Computed values

According to rev-vdW-DF2, Si(CH₃)(OC(CF₃)(CHC(CF₃)(O))) on Ru(0001) (remark: this method missed its lab check) has a formation energy against CH₄(g), SiH₄(g), H₂O(g), HF(g) and H₂(g) of 6.09 eV.